Computed values

At the DFT (r2SCAN) level, HgInGaTe4 in I-4, No. 82 shows a ΘD (elastic) of 157.9 K.

According to PET-OMAD-S (machine-learned potential), InSe in Pnnm has a ΘD (elastic) of 187.5 K. Experiment gives InSe (hexagonal) a Debye temperature of 190 K.

According to DFT (PBEsol), LuNbO4 in P2/c, No. 13 has a ΘD (elastic) of 431.4 K.

At the DFT (PBE) level, RhAl in P3m1 shows a ΘD (elastic) of 383.1 K.